Calculated properties

HSE06 on r2SCAN geometries run on amorphous In-Ga-Zn oxide (In:Ga:Zn = 10:1:1), O atom (bonded to 4 In at 2.18 to 2.36 Å), defect-free, quenched sample 2 (remark: such values missed their lab check; a learned potential made the glass) finished: quadrupole coupling C_Q of ¹⁷O = -2.56 MHz
r2SCAN+rVV10 run on shorted FeCAP made of (001)-oriented Pca21 Hf0.5Zr0.5O2 and Mo(110) electrodes, 8 cation planes thick, ordered alloy, bcc Mo strained to fit the film, abrupt single-domain model, polarization counted from cubic fluorite, with Ti in place of all the outermost cations at its top interface, polarized toward the top interface, planes counted from the interface that the polarization points away from (remark: not checked against measurements) finished: density of states at the Fermi level in cation plane 1 = 0.086 per eV per cation, density of states at the Fermi level in cation plane 2 = 0.0045 per eV per cation, density of states at the Fermi level in cation plane 3 = 0.00023 per eV per cation, density of states at the Fermi level in cation plane 4 = 2.2e-05 per eV per cation, density of states at the Fermi level in cation plane 5 = 7.6e-05 per eV per cation, density of states at the Fermi level in cation plane 6 = 0.0011 per eV per cation